Computed values

1. SiH2(NEt2)2 adsorbed on W(110), with half a layer of O in threefold hollows (2×1), coverage 0.59 per nm², intact: vdW-DF2 (remark: at best metastable, as a reacted form is lower in r2SCAN+rVV10) shortest bond length between an Si atom of the adsorbate and an W atom of the surface 2.72 Å